First-principles data

Within PBEsol ΔSCF on r²SCAN+rVV10 geometries, a surface Si atom (bonded to 4 Ni and Si, and to N of the adsorbate; level with the adsorbate-free surface's top heavy atom) beside intact adsorbed HNMe2 on pristine NiSi(010) in the Pnma setting with b as the smallest lattice parameter (coverage 0.89 per nm²) (remark: its lab check passed, but had no case like this; the thin slab distorts; the surface is metastable, as it has a lower form) is found to have a Si 2p3/2 binding energy (referenced to the Fermi level, calibrated to one measured line) of 99.98 eV and a Si 2p3/2 binding energy shift relative to the substrate peak of 0.21 eV.
Within r²SCAN ΔSCF on r²SCAN+rVV10 geometries, a surface Si atom (bonded to 3 Co and 2 Si, and to C of the adsorbate; 1.4 Å below the adsorbate-free surface's top heavy atom) beside reacted CF (split into C (on Si) and F (on Si)) on clean CoSi₂(111) surface with Si–Co–Si trilayer termination (coverage 0.91 per nm²) (remark: its lab check passed, but had no case like this; other products may be lower) is found to have a Si 2p3/2 binding energy (referenced to the Fermi level, calibrated to one measured line) of 99.63 eV, a Si 2p3/2 binding energy shift relative to the substrate peak of 0.24 eV, an initial-state component of the Si 2p3/2 binding energy shift with respect to the substrate line of 0.18 eV and a relaxation contribution to the Si 2p3/2 chemical shift with respect to the substrate peak of 0.06 eV.